Calculated properties

| formula | space group | system | method | remark | result | experiment |
|---|---|---|---|---|---|---|
| zircon-type lutetium orthovanadate | - | - | DFT-PBEsol | doubtful | hole eff. mass (directional harmonic avg.) 4.243 m0 | - |
| LuZn3PAs2 | P-6m2 | +0.5% uniaxial strain along [0001] | rev-vdW-DF2 | - | hole eff. mass (directional harmonic avg.) 0.111 m0; strain-induced change in total energy 0.276 meV atom⁻¹; uniaxial stress (tension positive) 0.690 GPa | - |
| Cd2B2O5 | P-1 | +1% biaxial strain in the (010) plane | DFT-PBE | doubtful | hole eff. mass (directional harmonic avg.) 3.988 m0 | - |
| SnSSe | P-3m1 | +1% biaxial strain in the (0001) plane | DFT (LDA) | - | hole eff. mass (directional harmonic avg.) 0.588 m0 | - |
| Ga2Al2SbAs3 | Fmm2 | +3.6% shear strain between [001] and [010] | WC | - | hole eff. mass (directional harmonic avg.) 0.132 m0 | - |
| YGaAl2N4 | P3m1 | - | DFT-PBE | - | hole eff. mass (directional harmonic avg.) 0.885 m0 | - |
| chalcopyrite silver aluminium telluride | - | +0.75% biaxial strain in the (001) plane | DFT (LDA) | - | hole eff. mass (directional harmonic avg.) 0.206 m0 | - |
| trigonal Se | P3121 | +3% biaxial strain in the (0001) plane | LAK | - | hole eff. mass (directional harmonic avg.) 0.481 m0 | unstrained Se (trigonal, P3121): hole mass 1.4 m_e (density-of-states) |
| MgVAsO6 | Cm | at 1.5 GPa | DFT-r2SCAN | doubtful | hole eff. mass (directional harmonic avg.) 2.164 m0 | - |
| greenockite (cadmium sulphide) | - | - | mBJ | - | hole eff. mass (directional harmonic avg.) 0.584 m0 | hole mass 0.8 m_e (wurtzite) |
| SbI3Cl8 | P-1 | +1% uniaxial strain along [100] | optB88-vdW | doubtful | hole eff. mass (directional harmonic avg.) 3.174 m0 | - |
| zinc(II) selenide | P3m1 | - | GLLB-SC | - | hole eff. mass (directional harmonic avg.) 0.282 m0 | ZnSe (zincblende, F-43m): hole mass 0.6 m_e (300 K) |
| Hf2ZrTiO8 | Cm | - | DFT-PBE | - | hole eff. mass (directional harmonic avg.) 3.159 m0 | - |
| InSbCl3I3 | P3 | - | RPBE+D3 | doubtful | hole eff. mass (directional harmonic avg.) 3.603 m0 | - |
| Sr2BiTaO6 | Pmm2 | - | DFT-PBE | doubtful | hole eff. mass (directional harmonic avg.) 1.046 m0 | - |
| Pb5S2SeTe2 | R3m | - | rSCAN | - | hole eff. mass (directional harmonic avg.) 1.032 m0 | - |